We ran PBEsol (partly with r2SCAN force constants) + T-matrix and Boltzmann transport on the point defect Mg_i in 3C-SiC (charge state +2, free-carrier scattering neglected, defect concentration 1 × 10²⁰ cm⁻³) (remark: the same calculation in r2SCAN missed its lab check on dopants that give free carriers; the defect's scattering is probably a little low) and found that its mean phonon relaxation rate due to defect scattering at 2 THz is 0.17 ns⁻¹, its mean phonon relaxation rate due to defect scattering at 3 THz is 1.0 ns⁻¹, its mean phonon relaxation rate due to defect scattering at 4 THz is 4.0 ns⁻¹, its mean phonon relaxation rate due to defect scattering at 6 THz is 34 ns⁻¹, its mean phonon relaxation rate due to defect scattering at 8 THz is 140 ns⁻¹ and its mean phonon relaxation rate due to defect scattering at 12 THz is 230 ns⁻¹.
We ran r2SCAN + T-matrix and Boltzmann transport on the point defect C_O in beta-Ga2O3 (O site (CN = 3, incl. 2 Ga_tet), net charge +4, off-site C after relaxation, interstitial-vacancy-pair-like, excl. free-carrier scattering, defect conc. 1E20/cm3) (remark: this method missed its lab check on dopants that give free carriers; the defect's scattering is probably a little low; rough, as a distortion around the defect is nearly unstable) and found that its mean phonon relaxation rate due to defect scattering at 1.5 THz is 95 ns⁻¹, its mean phonon relaxation rate due to defect scattering at 2 THz is 290 ns⁻¹, its mean phonon relaxation rate due to defect scattering at 3 THz is 310 ns⁻¹, its mean phonon relaxation rate due to defect scattering at 4 THz is 240 ns⁻¹ and its mean phonon relaxation rate due to defect scattering at 6 THz is 210 ns⁻¹.
When the point defect Tl_Si in Si-I (charge state -1, free-carrier scattering neglected, defect concentration 1 × 10²⁰ cm⁻³) is calculated with HSE06 (partly with r2SCAN force constants) + T-matrix and Boltzmann transport (remark: the same calculation in r2SCAN missed its lab check on dopants that give free carriers), the mean phonon relaxation rate due to defect scattering at 1 THz is 2.1 ns⁻¹, the mean phonon relaxation rate due to defect scattering at 1.5 THz is 58 ns⁻¹, the mean phonon relaxation rate due to defect scattering at 2 THz is 530 ns⁻¹, the mean phonon relaxation rate due to defect scattering at 3 THz is 36 ns⁻¹, the mean phonon relaxation rate due to defect scattering at 4 THz is 82 ns⁻¹ and the mean phonon relaxation rate due to defect scattering at 6 THz is 100 ns⁻¹.
We ran HSE06 (partly with r2SCAN force constants) + T-matrix and Boltzmann transport on interstitial Cl in C (space group Fd-3m) (charge +1, no free-carrier scattering, 1e20 defects/cm³) (remark: the same calculation in r2SCAN missed its lab check on dopants that give free carriers; from a small supercell, whose images affect the defect strongly) and found that its mean phonon relaxation rate due to defect scattering at 4 THz is 1.4 ns⁻¹, its mean phonon relaxation rate due to defect scattering at 6 THz is 110 ns⁻¹, its mean phonon relaxation rate due to defect scattering at 8 THz is 46 ns⁻¹, its mean phonon relaxation rate due to defect scattering at 12 THz is 190 ns⁻¹, its mean phonon relaxation rate due to defect scattering at 16 THz is 150 ns⁻¹ and its mean phonon relaxation rate due to defect scattering at 24 THz is 150 ns⁻¹.